beta-Lu$_2$Si$_2$O$_7$; DFT (PBE); lowest optical-branch frequency at the BZ center (negative for an imaginary mode) 87.70 cm⁻¹